Computed values

Task: estimate the r2SCAN+rVV10 result for a single Cu adatom on two layers of pseudomorphic Cu on Co(0001) (remark: this method missed its lab check on metal adatoms; the added element's arrangement is assumed).
Answer: energy change on adsorbing an isolated atom on the surface (negative if bound) -3.131 eV

Task: estimate the DD-r2SCAN result for a Pb dopant on a Mg site (PbMg) in MgO (magnesium monoxide) in Fm-3m, cubic (charge-state-specific ground-state geometry) (remark: not checked against measurements).
Answer: relaxation volume in charge state +2 with the Fermi level at the valence band maximum 12.3 Å³, V_rel (q = +2, EF = CBM) 33.0 Å³, rate of change of the formation energy with equibiaxial tensile strain in (001), charge +2, Fermi level at the top of the valence band -194 meV/% and strain coefficient of the formation energy for uniaxial stress along [110], tension positive, charge state q = +2, EF = VBM -91 meV/%

Task: estimate the PBEsol ΔSCF on r2SCAN+rVV10 geometries result for a C atom (bonded to 2 H, C and Si) of gaseous trimethoxy(propyl)silane (Si(nPr)(OMe)3) (isolated molecule).
Answer: C 1s BE (vs. E_vac, one-point calibration to experiment) 289.89 eV and C 1s binding energy shift relative to C bonded to 4 H in gas-phase CH4 -0.95 eV

Q: What does ωB97X-D3(BJ) give for gaseous CrO2Br2⁺ (doublet, rearranged, cation of: dibromodioxochromium)?
A: The energy of zero-point vibrations is 0.242 eV, the lowest harmonic vibrational wavenumber is 58 cm^-1 and the maximum harmonic wavenumber ν̃_max is 1204 cm^-1.

Task: estimate the r2SCAN with half a core hole result for an O atom (neighbours In at 2.08 Å (which has 5 O), In at 2.14 Å (6 O), In at 2.18 Å (6 O), In at 2.41 Å (6 O)) in am-In2O3 (defect-free, melt-quenched sample 1, broadened by 1 eV, energy scale aligned to the experimental peak of ZnO) (remark: such values missed their lab check; a learned potential made the glass).
Answer: X-ray absorption onset E_onset at the O K edge (0.25 Mb criterion) 531.80 eV, absorption-weighted mean photon energy ⟨E⟩ at the O K edge from 528 to 548 eV 537.79 eV, 1st peak energy in O K-XANES (of 2 peaks) 534.3 eV and E_peak (O K-edge XAS, 2nd of 2 peaks) 539.0 eV

Q: What does r2SCAN+rVV10//rev-vdW-DF2 give for the reaction CH3CHC(O)CHCCHCHCH* + O* → CH3CHC(O)CHCCHCHC* + OH* on Ru(0001) (remark: not checked against measurements)?
A: The reaction energy relative to isolated adsorbed species, without coadsorbate interactions is 0.42 eV.

Q: What does DFT-r2SCAN give for a Zn atom (neighbours O at 1.90, 1.93, 1.94 and 2.05 Å; nearest metal Zn at 2.81 Å; 3.14 Å from the defect) at interstitial H (charge +1; as a hydroxyl; nearest metals Zn at 2.3 Å, Zn at 2.5 Å, In at 2.7 Å, Zn at 2.7 Å and In at 2.9 Å) in indium zinc oxide (amorphous, 1 In per 1 Zn) (remark: not checked against measurements; a learned potential made the glass; includes a lasting rearrangement of the glass; without the cell's charged background, about 0.2 eV higher per unit of positive charge; with the core hole its sign may differ)?
A: The Zn 1s binding energy shift in the initial-state approximation, relative to the Zn mean in the pristine film is 0.20 eV and the Zn 1s binding energy shift in the initial-state approximation, relative to the same atom without the defect is -0.23 eV.

Task: estimate the HSE06 on r2SCAN geometries result for a Zn atom (neighbours O at 1.96, 2.01 and 2.06 Å; nearest metal Zn at 2.63 Å; 1.77 Å from the defect) with the most spin in its sphere at an O vacancy (charge +1; the missing O was bonded to 3 Zn; nearest metals Zn at 1.7 Å, Zn at 1.8 Å, Zn at 2.1 Å, Zn at 2.9 Å and Zn at 3.2 Å) in indium zinc oxide (amorphous, 1 In per 2 Zn) (remark: not checked against measurements; a learned potential made the glass; it may ionize in a larger cell; the isotropic part lacks core polarization; this form is never the stable one in HSE06).
Answer: a_iso(⁶⁷Zn) 310 MHz, ⁶⁷Zn hyperfine coupling Axx (smallest-magnitude principal value) 299 MHz, intermediate-magnitude principal value of the ⁶⁷Zn hyperfine tensor 302 MHz and principal ⁶⁷Zn hyperfine coupling constant of largest magnitude 330 MHz